Relaxed structures from a DFT study of Zn on Ga's site in InGaAs2 (P-4m2)

They can include metastable forms and reference structures, such as a clean host or a free molecule. Learned potentials proposed many of the starting structures, and made any amorphous part.

A periodic cell (As128Ga63In64Zn, charge -1), relaxed in HSE06:
256
Lattice="-16.6389 0 11.8529 16.6389 0 11.8529 0 16.6389 -11.8529" pbc="T T T"
As 0.006 14.566 -10.254
Ga -2.072 14.568 -8.889
Ga 2.079 14.562 -8.855
As 2.079 16.632 -7.535
In 0 8.315 -5.922
In -4.157 12.48 -5.927
In 0.002 12.479 -5.923
In 4.156 12.479 -5.923
In 0.028 16.624 -5.944
In 4.13 16.624 -5.944
As 0.001 6.237 -4.326
As -4.16 10.4 -4.331
As -0.001 10.396 -4.329
As 4.159 10.397 -4.329
As -8.317 14.557 -4.334
As -4.158 14.561 -4.333
As -0.006 14.557 -4.326
As 4.164 14.557 -4.326
As 8.317 14.561 -4.333
Ga -6.24 10.4 -2.963
Ga -2.08 10.396 -2.96
Ga 2.079 10.393 -2.958
Ga 6.239 10.396 -2.96
Ga -10.395 14.561 -2.964
Ga -6.236 14.56 -2.966
Ga -2.079 14.555 -2.962
Ga 2.079 14.554 -2.966
Ga 6.237 14.555 -2.962
Ga 10.395 14.56 -2.966
Ga 2.079 6.226 -2.948
As -2.079 8.317 -1.593
As 2.079 8.315 -1.59
As -6.241 12.48 -1.595
As -2.083 12.476 -1.592
As 2.079 12.476 -1.593
As 6.241 12.476 -1.592
As -10.398 16.634 -1.6
In -0.016 0.029 0.018
In -0.016 4.131 0.018
In -8.319 8.322 0.003
In -4.159 8.316 0.001
In 0 8.308 0.009
In 4.158 8.308 0.009
In 8.318 8.316 0.001
In -12.48 12.491 0.009
In -8.321 12.483 0.001
In -4.162 12.477 0.003
In -0.001 12.477 0.001
In 4.159 12.477 0.001
In 8.32 12.477 0.003
In 12.48 12.483 0.001
As -4.179 2.08 1.594
As -0.008 2.08 1.609
As 4.167 2.08 1.608
As -8.321 6.239 1.595
As -4.158 6.237 1.595
As 0.006 6.233 1.599
As 4.152 6.233 1.599
As 8.316 6.237 1.595
As -12.481 10.4 1.596
As -8.321 10.401 1.597
As -4.16 10.398 1.597
As 0 10.399 1.596
As 4.158 10.399 1.595
As 8.318 10.398 1.597
As 12.479 10.401 1.597
As -12.487 14.566 1.599
As -8.323 14.562 1.595
As -4.16 14.56 1.594
As 0 14.561 1.593
As 4.158 14.561 1.593
As 8.318 14.561 1.594
As 12.481 14.562 1.595
Ga -2.077 2.08 2.929
Zn 2.08 2.08 2.964
Ga -10.401 6.239 2.963
Ga -6.238 6.237 2.961
Ga -2.072 6.231 2.963
Ga 2.079 6.236 2.998
Ga 6.23 6.231 2.963
Ga 10.397 6.237 2.961
Ga -10.403 10.402 2.966
Ga -6.24 10.4 2.963
Ga -2.078 10.397 2.966
Ga 2.079 10.409 2.968
Ga 6.236 10.397 2.966
Ga 10.399 10.4 2.963
Ga 14.561 10.402 2.966
Ga -10.409 14.568 2.963
Ga -6.242 14.562 2.961
Ga -2.079 14.56 2.963
Ga 2.079 14.565 2.964
Ga 6.238 14.56 2.963
Ga 10.401 14.562 2.961
As -2.074 0.007 4.328
As -6.24 4.159 4.331
As -2.074 4.153 4.328
As 2.079 4.167 4.318
As 6.232 4.153 4.328
As -10.401 8.319 4.332
As -6.239 8.319 4.33
As -2.078 8.317 4.331
As 2.079 8.338 4.333
As 6.236 8.317 4.331
As 10.397 8.319 4.33
As -14.56 12.46 4.333
As -10.403 12.482 4.331
As -6.242 12.48 4.33
As -2.079 12.48 4.332
As 2.079 12.489 4.333
As 6.238 12.48 4.332
As 10.401 12.48 4.33
As 14.561 12.482 4.331
In -8.318 0 5.926
In -4.149 0.001 5.918
In 8.307 0.001 5.918
In -12.48 4.157 5.933
In -8.318 4.16 5.926
In -4.149 4.159 5.918
In 0.028 4.175 5.909
In 4.13 4.175 5.909
In 8.307 4.159 5.918
In 12.476 4.16 5.926
In -12.481 8.315 5.931
In -8.318 8.321 5.924
In -4.157 8.318 5.925
In 0.002 8.32 5.93
In 4.156 8.32 5.93
In 8.315 8.318 5.925
In 12.477 8.321 5.924
In -8.324 12.481 5.925
In -4.162 12.478 5.924
In 0 12.483 5.93
In 4.158 12.483 5.93
In 8.321 12.478 5.924
As -12.481 2.08 7.529
As -8.317 2.08 7.52
As -4.156 2.08 7.517
As 0.003 2.08 7.501
As 4.156 2.08 7.501
As 8.314 2.08 7.517
As 12.475 2.08 7.52
As -12.481 6.237 7.527
As -8.317 6.242 7.519
As -4.158 6.238 7.52
As -0.006 6.242 7.527
As 4.164 6.242 7.527
As 8.317 6.238 7.52
As 12.475 6.242 7.519
As -8.32 10.4 7.521
As -4.16 10.399 7.521
As -0.001 10.402 7.524
As 4.159 10.402 7.524
As 8.319 10.399 7.521
As -4.164 14.557 7.519
As 0.001 14.561 7.527
As 4.158 14.561 7.527
Ga -14.56 2.08 8.909
Ga -10.395 2.08 8.893
Ga -6.234 2.08 8.885
Ga -2.067 2.08 8.875
Ga 2.079 2.08 8.87
Ga 6.226 2.08 8.875
Ga 10.392 2.08 8.885
Ga 14.554 2.08 8.893
Ga -10.395 6.238 8.889
Ga -6.236 6.24 8.887
Ga -2.079 6.244 8.891
Ga 2.079 6.244 8.887
Ga 6.237 6.244 8.891
Ga 10.395 6.24 8.887
Ga 14.554 6.238 8.889
Ga -6.24 10.4 8.89
Ga -2.08 10.403 8.893
Ga 2.079 10.406 8.894
Ga 6.239 10.403 8.892
Ga -2.085 14.561 8.888
Ga 2.079 14.572 8.904
As -6.237 0 10.256
As -2.078 0.002 10.253
As 2.079 0.001 10.251
As 6.237 0.002 10.253
As 10.396 0 10.256
As -14.56 4.156 10.279
As -10.398 4.165 10.253
As -6.237 4.16 10.256
As -2.078 4.159 10.253
As 2.079 4.159 10.251
As 6.237 4.159 10.253
As 10.396 4.16 10.256
As 14.556 4.165 10.253
As -10.402 8.318 10.26
As -6.241 8.319 10.258
As -2.083 8.323 10.261
As 2.079 8.323 10.26
As 6.241 8.323 10.261
As 10.399 8.319 10.258
As -6.24 12.48 10.258
As -2.079 12.481 10.26
As 2.079 12.484 10.263
As 6.237 12.481 10.26
As -2.083 16.634 10.253
In -8.32 0.003 11.85
In -4.156 0.001 11.849
In 0.002 0 11.847
In 4.157 0 11.847
In 8.315 0.001 11.849
In 12.478 0.003 11.85
In -8.32 4.157 11.85
In -4.156 4.159 11.849
In 0.002 4.16 11.847
In 4.157 4.16 11.847
In 8.315 4.159 11.849
In 12.478 4.157 11.85
In -12.464 0.029 11.871
In -12.465 4.131 11.871
In -4.161 8.322 11.856
In -0.001 8.322 11.854
In 4.159 8.322 11.854
In 0 12.491 11.862
As -8.302 2.08 13.447
As -4.151 2.08 13.446
As 0.002 2.08 13.445
As 4.156 2.08 13.445
As 8.309 2.08 13.446
As -4.16 6.239 13.447
As 0 6.238 13.446
As 4.158 6.238 13.446
As 0 10.4 13.449
Ga -10.404 2.08 14.782
Ga -6.231 2.08 14.812
Ga -2.075 2.08 14.816
Ga 2.079 2.08 14.816
Ga 6.233 2.08 14.816
Ga 10.389 2.08 14.812
Ga -2.079 6.239 14.816
Ga 2.079 6.234 14.817
Ga 2.079 10.39 14.821
As -10.407 0.007 16.181
As -6.241 0.001 16.184
As -2.079 0.001 16.186
As 2.079 0.003 16.188
As 6.237 0.001 16.186
As 10.399 0.001 16.184
As -6.241 4.159 16.184
As -2.079 4.159 16.186
As 2.079 4.157 16.188
As 6.237 4.159 16.186
As -2.079 8.319 16.185
As 2.079 8.31 16.186
In -4.163 0 17.778
In -0.001 0.002 17.786
In 4.159 0.003 17.786
In -0.001 4.157 17.786
As 0.001 2.08 19.382
As 2.079 0.003 22.132

A periodic cell (As128Ga63In64Zn, charge -1), relaxed in DD-r2SCAN (8% exact exchange):
256
Lattice="-16.578 0 11.8196 16.578 0 11.8196 0 16.578 -11.8196" pbc="T T T"
As 0.006 14.512 -10.221
Ga -2.064 14.514 -8.864
Ga 2.072 14.511 -8.831
As 2.071 16.575 -7.52
In 0 8.285 -5.906
In -4.142 12.435 -5.911
In 0.003 12.434 -5.906
In 4.141 12.434 -5.906
In 0.029 16.564 -5.928
In 4.114 16.564 -5.928
As 0.001 6.215 -4.31
As -4.145 10.362 -4.316
As -0.001 10.359 -4.313
As 4.144 10.359 -4.313
As -8.286 14.504 -4.318
As -4.143 14.507 -4.317
As -0.005 14.504 -4.311
As 4.148 14.504 -4.311
As 8.286 14.507 -4.317
Ga -6.217 10.361 -2.955
Ga -2.073 10.357 -2.952
Ga 2.071 10.355 -2.95
Ga 6.216 10.358 -2.952
Ga -10.358 14.507 -2.956
Ga -6.214 14.506 -2.957
Ga -2.071 14.501 -2.954
Ga 2.072 14.501 -2.958
Ga 6.214 14.502 -2.954
Ga 10.357 14.506 -2.957
Ga 2.071 6.204 -2.94
As -2.071 8.287 -1.592
As 2.071 8.285 -1.589
As -6.218 12.434 -1.594
As -2.075 12.43 -1.591
As 2.071 12.43 -1.592
As 6.218 12.43 -1.591
As -10.361 16.573 -1.598
In -0.015 0.029 0.019
In -0.015 4.115 0.019
In -8.289 8.291 0.003
In -4.144 8.285 0.001
In 0 8.277 0.009
In 4.143 8.277 0.009
In 8.287 8.285 0.002
In -12.435 12.445 0.009
In -8.291 12.437 0.002
In -4.146 12.432 0.003
In -0.001 12.431 0.001
In 4.144 12.431 0.001
In 8.289 12.432 0.003
In 12.434 12.437 0.002
As -4.163 2.072 1.593
As -0.004 2.072 1.611
As 4.147 2.072 1.611
As -8.29 6.216 1.594
As -4.143 6.214 1.595
As 0.006 6.21 1.598
As 4.137 6.21 1.598
As 8.286 6.214 1.595
As -12.435 10.362 1.595
As -8.291 10.363 1.596
As -4.144 10.359 1.596
As 0 10.36 1.595
As 4.143 10.36 1.595
As 8.287 10.36 1.596
As 12.434 10.363 1.596
As -12.441 14.512 1.598
As -8.292 14.509 1.595
As -4.144 14.507 1.594
As 0 14.507 1.593
As 4.143 14.508 1.593
As 8.288 14.507 1.594
As 12.435 14.509 1.595
Ga -2.068 2.072 2.921
Zn 2.071 2.072 2.955
Ga -10.363 6.216 2.955
Ga -6.215 6.214 2.953
Ga -2.064 6.208 2.955
Ga 2.071 6.212 2.989
Ga 6.207 6.208 2.955
Ga 10.358 6.214 2.953
Ga -14.506 10.352 2.96
Ga -10.365 10.363 2.958
Ga -6.218 10.361 2.955
Ga -2.07 10.359 2.958
Ga 2.071 10.37 2.959
Ga 6.213 10.359 2.958
Ga 10.36 10.361 2.955
Ga 14.508 10.363 2.958
Ga -10.371 14.514 2.955
Ga -6.22 14.509 2.953
Ga -2.072 14.507 2.955
Ga 2.072 14.511 2.956
Ga 6.215 14.507 2.955
Ga 10.363 14.509 2.953
As -2.066 0.007 4.312
As -6.217 4.144 4.316
As -2.066 4.137 4.312
As 2.071 4.148 4.299
As 6.209 4.138 4.312
As -10.363 8.288 4.317
As -6.216 8.288 4.314
As -2.07 8.287 4.316
As 2.071 8.307 4.317
As 6.213 8.287 4.316
As 10.359 8.288 4.314
As -14.506 12.416 4.317
As -10.365 12.436 4.316
As -6.219 12.434 4.314
As -2.072 12.434 4.316
As 2.072 12.443 4.317
As 6.215 12.434 4.316
As 10.362 12.435 4.314
As 14.508 12.436 4.316
In -8.287 0 5.909
In -4.134 0.001 5.902
In 8.277 0.001 5.902
In -12.434 4.142 5.916
In -8.287 4.145 5.909
In -4.134 4.144 5.902
In 8.277 4.144 5.901
In 12.43 4.145 5.909
In 0.029 4.159 5.891
In 4.114 4.159 5.891
In -12.435 8.285 5.914
In -8.288 8.29 5.908
In -4.142 8.288 5.909
In 0.002 8.289 5.913
In 4.14 8.289 5.913
In 8.284 8.288 5.909
In 12.431 8.29 5.908
In -8.293 12.435 5.909
In -4.147 12.432 5.908
In 0 12.437 5.914
In 4.143 12.437 5.914
In 8.29 12.433 5.908
As -12.435 2.072 7.512
As -8.287 2.072 7.503
As -4.141 2.072 7.5
As 0.002 2.072 7.483
As 4.14 2.072 7.483
As 8.284 2.072 7.499
As 12.43 2.072 7.503
As -12.436 6.215 7.51
As -8.287 6.219 7.502
As -4.143 6.215 7.503
As -0.005 6.218 7.509
As 4.148 6.218 7.509
As 8.286 6.215 7.502
As 12.43 6.219 7.501
As -8.29 10.362 7.504
As -4.145 10.361 7.504
As -0.001 10.364 7.507
As 4.144 10.364 7.507
As 8.288 10.361 7.504
As -4.148 14.503 7.501
As 0.001 14.508 7.51
As 4.143 14.508 7.51
Ga 2.071 2.072 8.846
Ga -14.506 2.072 8.884
Ga -10.358 2.072 8.868
Ga -6.211 2.072 8.861
Ga -2.06 2.072 8.851
Ga 6.203 2.072 8.85
Ga 10.354 2.072 8.86
Ga 14.501 2.072 8.868
Ga -10.358 6.215 8.864
Ga -6.214 6.217 8.863
Ga -2.071 6.221 8.866
Ga 2.071 6.221 8.862
Ga 6.214 6.221 8.866
Ga 10.357 6.217 8.862
Ga 14.501 6.215 8.864
Ga -6.217 10.361 8.865
Ga -2.073 10.365 8.868
Ga 2.072 10.368 8.869
Ga 6.216 10.365 8.867
Ga -2.077 14.507 8.864
Ga 2.072 14.518 8.879
As -6.215 0 10.223
As -2.071 0.001 10.22
As 2.072 0.001 10.218
As 6.214 0.001 10.22
As 10.358 0 10.223
As -14.507 4.141 10.247
As -10.361 4.149 10.221
As -6.215 4.145 10.223
As -2.071 4.143 10.221
As 2.071 4.143 10.218
As 6.214 4.143 10.22
As 10.358 4.145 10.223
As 14.504 4.149 10.221
As -10.364 8.287 10.228
As -6.218 8.289 10.226
As -2.075 8.292 10.229
As 2.072 8.292 10.227
As 6.218 8.292 10.228
As 10.361 8.289 10.226
As -6.217 12.434 10.226
As -2.071 12.436 10.228
As 2.072 12.438 10.231
As 6.214 12.436 10.228
As -2.074 16.573 10.221
In -12.42 0.029 11.839
In -8.29 0.003 11.817
In -4.141 0.001 11.816
In 0.002 0 11.814
In 4.142 0 11.814
In 8.284 0.001 11.816
In 12.433 0.003 11.817
In -12.42 4.115 11.839
In -8.29 4.141 11.817
In -4.141 4.144 11.816
In 0.002 4.144 11.814
In 4.141 4.144 11.814
In 8.284 4.144 11.816
In 12.433 4.141 11.817
In -4.146 8.291 11.822
In -0.001 8.291 11.821
In 4.144 8.291 11.821
In 0 12.445 11.828
As -8.272 2.072 13.413
As -4.136 2.072 13.413
As 0.002 2.072 13.411
As 4.141 2.072 13.411
As 8.279 2.072 13.412
As -4.145 6.216 13.414
As 0 6.215 13.412
As 4.143 6.215 13.412
As 0 10.362 13.414
Ga -10.367 2.072 14.741
Ga -6.209 2.072 14.77
Ga -2.067 2.072 14.774
Ga 2.072 2.072 14.775
Ga 6.21 2.072 14.774
Ga 10.352 2.072 14.77
Ga -2.072 6.216 14.775
Ga 2.072 6.211 14.775
As -10.369 0.007 16.132
As -6.218 0.001 16.135
As -2.071 0.001 16.137
As 2.072 0.003 16.138
As 6.214 0.001 16.137
As 10.361 0.001 16.135
As -6.218 4.144 16.135
As -2.071 4.144 16.137
As 2.072 4.141 16.138
As 6.214 4.144 16.137
As -2.072 8.288 16.136
As 2.072 8.28 16.137
In -4.147 0 17.729
In 0 0.002 17.736
In 4.144 0.002 17.736
In -0.001 4.142 17.736
As 0.001 2.072 19.331
As 2.072 0.003 22.066

A periodic cell (As128Ga63In64Zn, charge -1), relaxed in r2SCAN:
256
Lattice="-16.6121 0 11.8449 16.6121 0 11.8449 0 16.6121 -11.8449" pbc="T T T"
As 0.007 14.543 -10.242
Ga -2.069 14.545 -8.883
Ga 2.076 14.541 -8.849
In 0 8.302 -5.918
In -4.15 12.461 -5.924
In 0.003 12.46 -5.919
In 4.149 12.459 -5.919
In 0.029 16.598 -5.941
In 4.122 16.598 -5.941
As 0.001 6.227 -4.318
As -4.154 10.383 -4.324
As -0.001 10.38 -4.321
As 4.153 10.38 -4.321
As -8.304 14.534 -4.326
As -4.152 14.538 -4.325
As -0.005 14.535 -4.319
As 4.157 14.535 -4.319
As 8.304 14.537 -4.326
Ga -6.23 10.383 -2.961
Ga -2.077 10.379 -2.959
Ga 2.076 10.376 -2.957
Ga 6.229 10.379 -2.958
Ga -10.379 14.537 -2.962
Ga -6.226 14.536 -2.963
Ga -2.075 14.531 -2.96
Ga 2.076 14.531 -2.964
Ga 6.227 14.532 -2.96
Ga 10.378 14.536 -2.964
Ga 2.076 6.216 -2.946
As -2.076 8.304 -1.597
As 2.075 8.301 -1.593
As -6.231 12.459 -1.598
As -2.08 12.456 -1.596
As 2.076 12.456 -1.597
As 6.231 12.456 -1.596
As -10.383 16.608 -1.602
In -0.015 0.03 0.02
In -0.015 4.123 0.019
In -8.306 8.308 0.002
In -4.153 8.302 0.001
In -0.001 8.294 0.009
In 4.151 8.294 0.009
In 8.304 8.303 0.002
In -12.46 12.471 0.009
In -8.308 12.463 0.002
In -4.155 12.457 0.002
In -0.001 12.456 0.001
In 4.153 12.457 0.001
In 8.307 12.458 0.002
In 12.46 12.463 0.002
As -4.171 2.077 1.598
As -0.001 2.076 1.618
As 4.152 2.076 1.618
As -8.308 6.228 1.598
As -4.152 6.227 1.599
As 0.006 6.222 1.603
As 4.144 6.222 1.603
As 8.302 6.227 1.599
As -12.46 10.383 1.6
As -8.308 10.384 1.601
As -4.153 10.381 1.601
As 0 10.381 1.599
As 4.151 10.382 1.599
As 8.304 10.381 1.601
As 12.459 10.385 1.601
As -12.467 14.543 1.603
As -8.309 14.538 1.6
As -4.153 14.537 1.598
As 0 14.537 1.597
As 4.152 14.538 1.597
As 8.305 14.538 1.598
As 12.461 14.539 1.599
Ga -2.072 2.077 2.928
Zn 2.075 2.076 2.962
Ga -10.384 6.228 2.962
Ga -6.228 6.227 2.959
Ga -2.069 6.221 2.961
Ga 2.075 6.223 2.995
Ga 6.22 6.221 2.961
Ga 10.379 6.227 2.959
Ga -14.536 10.374 2.966
Ga -10.386 10.385 2.964
Ga -6.23 10.383 2.962
Ga -2.074 10.38 2.964
Ga 2.076 10.391 2.966
Ga 6.226 10.381 2.964
Ga 10.382 10.383 2.961
Ga 14.538 10.385 2.964
Ga -10.392 14.544 2.962
Ga -6.232 14.538 2.959
Ga -2.076 14.536 2.961
Ga 2.076 14.541 2.962
Ga 6.228 14.537 2.961
Ga 10.384 14.539 2.959
As -2.07 0.008 4.32
As 2.076 0 4.305
As -2.07 4.146 4.32
As 6.221 4.146 4.32
As -6.23 4.152 4.324
As 2.075 4.153 4.305
As -10.384 8.305 4.325
As -6.229 8.305 4.323
As -2.075 8.303 4.324
As 2.075 8.323 4.325
As 6.225 8.304 4.323
As 10.38 8.306 4.322
As -14.536 12.442 4.325
As -10.386 12.461 4.324
As -6.232 12.46 4.322
As -2.076 12.46 4.325
As 2.076 12.468 4.325
As 6.228 12.46 4.324
As 10.384 12.461 4.322
As 14.538 12.462 4.324
In -8.304 0 5.922
In -4.142 0.001 5.914
In 8.294 0.001 5.914
In -12.46 4.15 5.929
In -8.304 4.154 5.922
In -4.142 4.153 5.914
In 0.029 4.167 5.904
In 4.121 4.167 5.903
In 8.293 4.153 5.914
In 12.456 4.153 5.921
In -12.46 8.302 5.927
In -8.305 8.307 5.921
In -4.15 8.305 5.922
In 0.002 8.305 5.926
In 4.149 8.306 5.925
In 8.301 8.305 5.921
In 12.456 8.308 5.92
In -8.31 12.46 5.922
In -4.155 12.458 5.921
In 0 12.463 5.927
In 4.152 12.463 5.926
In 8.307 12.459 5.92
As -12.461 2.076 7.529
As -8.304 2.077 7.52
As -4.15 2.077 7.517
As 0.002 2.077 7.5
As 4.149 2.077 7.5
As 8.301 2.077 7.516
As 12.455 2.077 7.519
As -12.461 6.227 7.527
As -8.304 6.232 7.519
As -4.152 6.228 7.52
As -0.006 6.23 7.526
As 4.156 6.23 7.525
As 8.303 6.228 7.519
As 12.455 6.232 7.518
As -8.307 10.383 7.522
As -4.153 10.382 7.521
As -0.001 10.385 7.524
As 4.152 10.385 7.523
As 8.305 10.383 7.521
As -4.156 14.533 7.519
As 0.001 14.537 7.527
As 4.151 14.537 7.527
Ga -14.536 2.076 8.903
Ga -10.379 2.076 8.887
Ga -6.224 2.077 8.88
Ga -2.064 2.077 8.869
Ga 2.076 2.076 8.864
Ga 6.216 2.077 8.868
Ga 10.375 2.077 8.879
Ga 14.53 2.076 8.887
Ga -10.379 6.228 8.884
Ga -6.227 6.229 8.882
Ga -2.076 6.234 8.885
Ga 2.076 6.234 8.881
Ga 6.227 6.234 8.884
Ga 10.378 6.23 8.881
Ga 14.53 6.228 8.883
Ga -6.23 10.383 8.884
Ga -2.077 10.386 8.887
Ga 2.076 10.389 8.888
Ga 6.229 10.387 8.886
Ga -2.081 14.537 8.883
Ga 2.076 14.548 8.899
As -6.228 0 10.245
As -2.075 0.001 10.241
As 2.076 0.001 10.239
As 6.227 0.002 10.241
As 10.38 0 10.244
As -10.383 4.157 10.243
As -6.228 4.153 10.245
As -2.075 4.152 10.242
As 2.076 4.152 10.239
As 6.227 4.152 10.24
As 10.379 4.154 10.243
As 14.534 4.157 10.242
As -10.385 8.304 10.249
As -6.231 8.306 10.247
As -2.079 8.309 10.25
As 2.076 8.309 10.248
As 6.231 8.309 10.249
As 10.382 8.306 10.246
As -6.23 12.46 10.247
As -2.075 12.461 10.249
As 6.227 12.461 10.248
As -2.078 16.608 10.242
As -14.537 4.149 10.268
As 2.076 12.463 10.252
In -8.307 0.003 11.842
In -4.15 0.001 11.841
In 0.002 0 11.839
In 4.15 0 11.839
In 8.302 0.001 11.841
In 12.459 0.004 11.842
In -8.308 4.15 11.843
In -4.15 4.152 11.842
In 0.002 4.153 11.839
In 4.15 4.153 11.839
In 8.301 4.153 11.84
In 12.459 4.15 11.842
In -4.155 8.308 11.848
In -0.001 8.308 11.846
In 4.153 8.308 11.846
In -12.446 0.03 11.865
In -12.446 4.122 11.865
In 0 12.471 11.854
As -8.29 2.077 13.443
As -4.145 2.076 13.443
As 0.003 2.076 13.441
As 4.15 2.076 13.44
As 8.296 2.077 13.442
As -4.153 6.229 13.443
As 0 6.228 13.442
As 4.152 6.228 13.442
As 0 10.383 13.444
Ga -10.39 2.076 14.773
Ga -6.222 2.076 14.802
Ga -2.071 2.076 14.806
Ga 2.076 2.076 14.806
Ga 6.223 2.077 14.805
Ga 10.373 2.077 14.802
Ga -2.076 6.228 14.806
Ga 2.076 6.223 14.807
As -10.391 0.007 16.165
As -6.231 0.001 16.169
As -2.075 0 16.171
As 2.076 0.003 16.172
As 6.227 0.001 16.17
As 10.383 0.002 16.169
As 2.076 4.15 16.172
As -6.231 4.152 16.168
As -2.075 4.152 16.17
As 6.227 4.152 16.171
As -2.076 8.305 16.169
As 2.076 8.297 16.171
In -4.156 0 17.766
In 0 0.002 17.773
In 4.153 0.002 17.774
In 0 4.15 17.773
As 0.001 2.076 19.374
As 2.076 0.003 22.113
